Relaxed structures from a DFT study of V on C's site at the intrinsic stacking fault on (111) in C (Fd-3m)

They can include metastable forms, forms that only their symmetry keeps from distorting, and reference structures, such as a clean host or a free molecule. Many lattices were held, and may come from another functional. Learned potentials proposed many of the starting structures, and made any amorphous part.

A periodic cell with the fault and a point defect at one site (263 C and 1 V atoms, charge +1), relaxed in r2SCAN:
264
Lattice="7.5537 -4.3611 0 0 8.7223 0 0 0 22.6721" pbc="T T T"
V 0.439 -0.253 0.152
C 3.768 -2.175 1.517
C 6.284 -2.169 1.528
C 2.516 0.023 1.526
C 5.027 0.003 1.517
C 7.545 -0.001 1.517
C 1.258 2.191 1.522
C 3.774 2.19 1.516
C 6.286 2.177 1.523
C 2.512 4.368 1.517
C 5.021 4.366 1.528
C 1.239 6.533 1.526
C 7.464 -4.309 1.804
C 5.025 -2.901 2.039
C 3.77 -0.723 2.036
C 6.283 -0.72 2.038
C 2.513 1.469 2.038
C 5.025 1.457 2.036
C 7.538 1.451 2.039
C 1.252 3.643 2.037
C 3.766 3.642 2.038
C 2.512 5.82 2.036
C 7.533 -2.862 2.099
C 1.251 -0.722 2.088
C 6.245 3.63 2.099
C 5.022 -2.899 3.585
C 7.542 -2.869 3.627
C 1.251 -0.721 3.619
C 3.765 -0.72 3.583
C 6.283 -0.717 3.586
C 2.509 1.464 3.586
C 5.023 1.458 3.585
C 7.541 1.457 3.586
C 1.249 3.644 3.585
C 3.762 3.64 3.586
C 6.256 3.627 3.627
C 2.506 5.822 3.583
C 6.277 -3.623 4.115
C 2.511 -1.449 4.106
C 5.024 -1.446 4.097
C 7.542 -1.431 4.119
C 1.25 0.743 4.112
C 3.766 0.733 4.097
C 6.281 0.734 4.099
C 2.506 2.916 4.099
C 5.011 2.907 4.119
C 7.535 2.908 4.112
C 1.249 5.095 4.097
C 3.765 5.095 4.097
C 6.281 -3.626 5.648
C 2.51 -1.449 5.645
C 5.026 -1.447 5.64
C 1.251 0.735 5.648
C 3.767 0.732 5.64
C 6.284 0.733 5.641
C 2.507 2.914 5.641
C 7.543 2.911 5.648
C 1.25 5.095 5.64
C 3.766 5.094 5.64
C 7.544 -1.439 5.651
C 5.018 2.909 5.651
C 7.544 -4.355 6.156
C 3.769 -2.176 6.154
C 6.285 -2.172 6.157
C 2.51 0.005 6.156
C 5.026 0.006 6.153
C 7.544 0.01 6.158
C 1.25 2.189 6.158
C 3.764 2.184 6.158
C 6.283 2.184 6.158
C 2.508 4.367 6.153
C 5.023 4.366 6.157
C 1.251 6.546 6.156
C 7.546 -4.357 7.694
C 3.77 -2.177 7.693
C 6.287 -2.175 7.695
C 2.511 0.004 7.694
C 5.028 0.004 7.693
C 7.547 0.007 7.695
C 1.252 2.186 7.695
C 3.767 2.183 7.695
C 6.287 2.184 7.695
C 2.511 4.366 7.693
C 5.027 4.365 7.695
C 1.252 6.545 7.694
C 5.029 -2.903 8.206
C 7.547 -2.903 8.206
C 1.253 -0.723 8.206
C 3.771 -0.723 8.206
C 6.288 -0.722 8.206
C 2.511 1.457 8.207
C 5.028 1.457 8.206
C 7.547 1.458 8.207
C 1.252 3.639 8.206
C 3.769 3.638 8.206
C 6.287 3.638 8.206
C 2.512 5.819 8.206
C 5.032 -2.905 9.743
C 7.549 -2.905 9.742
C 1.255 -0.725 9.742
C 3.773 -0.725 9.742
C 6.29 -0.724 9.743
C 2.513 1.456 9.743
C 5.031 1.456 9.743
C 7.55 1.457 9.743
C 1.255 3.637 9.743
C 3.772 3.637 9.743
C 6.29 3.637 9.742
C 2.514 5.817 9.742
C 6.291 -3.632 10.258
C 2.515 -1.452 10.258
C 5.032 -1.452 10.259
C 7.55 -1.452 10.259
C 1.255 0.729 10.259
C 3.773 0.729 10.259
C 6.291 0.729 10.259
C 2.514 2.909 10.259
C 5.032 2.909 10.259
C 7.55 2.909 10.259
C 1.256 5.09 10.259
C 3.773 5.09 10.259
C 6.294 -3.634 11.818
C 2.518 -1.454 11.818
C 5.035 -1.454 11.818
C 1.258 0.727 11.818
C 3.776 0.727 11.818
C 6.294 0.727 11.818
C 0 2.908 11.818
C 2.517 2.908 11.818
C 5.035 2.908 11.818
C 1.259 5.088 11.818
C 3.776 5.088 11.818
C 0 7.269 11.818
C 5.036 -2.908 12.338
C 1.259 -0.727 12.338
C 3.777 -0.727 12.338
C 6.295 -0.727 12.338
C 0 1.453 12.338
C 2.518 1.453 12.338
C 5.036 1.453 12.338
C 1.259 3.634 12.338
C 3.777 3.634 12.338
C 6.295 3.634 12.338
C 0 5.815 12.338
C 2.518 5.815 12.338
C 5.039 -2.909 13.898
C 1.262 -0.729 13.898
C 3.78 -0.729 13.897
C 6.298 -0.729 13.897
C 0.003 1.452 13.897
C 2.521 1.452 13.897
C 5.039 1.452 13.897
C 1.262 3.632 13.897
C 3.78 3.633 13.897
C 6.298 3.633 13.897
C 0.003 5.813 13.897
C 2.521 5.813 13.897
C 6.299 -3.637 14.413
C 2.522 -1.456 14.414
C 5.039 -1.456 14.414
C 1.263 0.724 14.414
C 3.781 0.725 14.413
C 6.298 0.724 14.413
C 0.004 2.904 14.412
C 2.522 2.906 14.413
C 5.041 2.906 14.412
C 1.263 5.086 14.413
C 3.781 5.086 14.414
C 0.004 7.267 14.413
C 6.301 -3.638 15.95
C 2.525 -1.458 15.95
C 3.784 0.724 15.949
C 6.301 0.722 15.948
C 0.006 2.902 15.946
C 2.525 2.905 15.948
C 5.044 2.905 15.946
C 1.266 5.083 15.949
C 0.007 7.265 15.95
C 5.042 -1.458 15.95
C 1.266 0.723 15.95
C 3.784 5.085 15.95
C 3.785 -2.185 16.463
C 6.301 -2.185 16.461
C 0.007 -0.004 16.463
C 2.526 -0.004 16.461
C 5.043 -0.004 16.462
C 1.266 2.177 16.459
C 3.788 2.179 16.457
C 6.302 2.176 16.459
C 0.007 4.353 16.457
C 2.526 4.358 16.462
C 5.043 4.358 16.461
C 1.267 6.537 16.461
C 3.787 -2.186 18.003
C 6.303 -2.186 17.999
C 0.008 -0.004 18.002
C 2.531 -0.004 17.998
C 5.045 -0.006 18.001
C 1.271 2.177 17.995
C 3.793 2.181 17.99
C 6.304 2.173 17.995
C 0.008 4.348 17.99
C 2.528 4.357 18.001
C 5.045 4.358 18
C 1.269 6.533 17.998
C 5.047 -2.913 18.517
C 1.269 -0.732 18.511
C 3.788 -0.733 18.515
C 6.303 -0.736 18.512
C 5.047 1.449 18.51
C 0.009 1.452 18.511
C 2.541 1.458 18.494
C 1.269 3.628 18.51
C 3.789 3.633 18.512
C 6.302 3.628 18.511
C 0.008 5.794 18.494
C 2.529 5.809 18.515
C 0.012 1.456 20.048
C 2.554 1.466 20.015
C 6.299 3.624 20.048
C 0.007 5.779 20.015
C 5.051 -2.916 20.06
C 1.273 -0.734 20.051
C 3.791 -0.733 20.057
C 6.301 -0.738 20.055
C 5.048 1.448 20.052
C 1.271 3.628 20.052
C 3.791 3.636 20.055
C 2.531 5.807 20.057
C 1.299 0.757 20.516
C 7.548 2.859 20.516
C 6.318 -3.647 20.583
C 2.528 -1.459 20.565
C 5.047 -1.465 20.577
C 3.794 0.726 20.561
C 6.298 0.708 20.564
C 0.008 2.905 20.572
C 2.537 2.916 20.564
C 5.043 2.903 20.572
C 1.27 5.075 20.561
C 3.793 5.085 20.577
C 1.438 0.921 21.981
C 7.476 2.656 21.981
C 6.304 -3.638 22.127
C 2.527 -1.458 22.102
C 5.04 -1.465 22.126
C 3.808 0.735 22.111
C 6.276 0.683 22.12
C 0.005 2.912 22.119
C 2.547 2.947 22.12
C 5.036 2.902 22.119
C 1.268 5.058 22.111
C 3.789 5.091 22.126
C 3.785 -2.184 22.641
C 6.31 -2.194 22.648
C 2.561 0.023 22.622
C 5.036 -0.021 22.639
C 7.549 -0.011 22.639
C 6.257 2.122 22.628
C 1.291 2.244 22.628
C 3.785 2.191 22.639
C 2.537 4.373 22.639
C 5.056 4.356 22.648
C 1.261 6.494 22.622
